Computed values

- tetragonal La₂InO₂ (I4/mmm), under biaxial strain of +1.6% in the (001) plane, other dimensions fixed: DFT (r2SCAN) nearest-neighbor distance averaged over all atoms 2.676 Å, shortest center-to-vertex distance in the In coordination polyhedron 3.861 Å, longest In–X distance (X = first-shell neighbor) 4.273 Å
- TiAl2 (Cmmm), +2.25% biaxial strain in the (100) plane, other dimensions held: DFT (r2SCAN) nearest-neighbor distance averaged over all atoms 2.752 Å, shortest center-to-vertex distance in the Al coordination polyhedron 2.729 Å, longest Al–X distance (X = first-shell neighbor) 2.954 Å
- hexagonal TaW₃Se₈ (P6̄m2), under biaxial strain of +1.6% in the (0001) plane, other dimensions fixed: r2SCAN+rVV10 nearest-neighbor distance averaged over all atoms 2.562 Å, shortest center-to-vertex distance in the Se coordination polyhedron 2.554 Å, longest Se–X distance (X = first-shell neighbor) 2.585 Å
- monoclinic CoCrRhSe₄ (Cm), collinear up-up-down state: DFT-PBEsol nearest-neighbor distance averaged over all atoms 2.398 Å
- MgFeSn (P4/nmm), spins 90° spiral: DFT-PBEsol nearest-neighbor distance averaged over all atoms 2.724 Å
- hexagonal FeCo₄Pt (P6/mmm), under +1.5% shear between [0001] and [112̄0]: DFT (r2SCAN) nearest-neighbor distance averaged over all atoms 2.399 Å, shortest center-to-vertex distance in the Fe coordination polyhedron 2.525 Å, longest Fe–X distance (X = first-shell neighbor) 2.643 Å
- cubic PbTe (F4̄3m), keeping the HgTe lattice: DFT-PBEsol nearest-neighbor distance averaged over all atoms 2.820 Å, average distance from the Pb site to its 4 nearest neighbors 2.820 Å
- CaNiSn (P4/nmm), +2% uniaxial strain along [001], other dimensions held: DFT (r2SCAN) nearest-neighbor distance averaged over all atoms 2.753 Å, shortest center-to-vertex distance in the Ca coordination polyhedron 3.091 Å, longest Ca–X distance (X = first-shell neighbor) 3.479 Å
- YTeCl, sheet: DFT (r2SCAN) nearest-neighbor distance averaged over all atoms 2.904 Å, vertical height h between the lowest and highest atoms 3.204 Å, lattice parameter a 4.222 Å, average distance from the Y site to its 6 nearest neighbors 2.917 Å
- monoclinic BaHfSb₂O₈ (C2/m), under biaxial strain of +1.5% in the (001) plane, other dimensions fixed: hybrid DFT (HSE06) nearest-neighbor distance averaged over all atoms 1.956 Å, shortest center-to-vertex distance in the Hf coordination polyhedron 2.019 Å, longest Hf–X distance (X = first-shell neighbor) 2.097 Å
- orthorhombic MnRu (Imma), keeping the VRu lattice: DFT (r2SCAN) nearest-neighbor distance averaged over all atoms 2.571 Å, average distance from the Mn site to its 8 nearest neighbors 2.595 Å
- trigonal GaAl₂Bi₃ (P3m1), keeping the GaAl₂Sb₃ lattice: DFT (r2SCAN) nearest-neighbor distance averaged over all atoms 2.669 Å, average distance from the Bi site to its 4 nearest neighbors 2.671 Å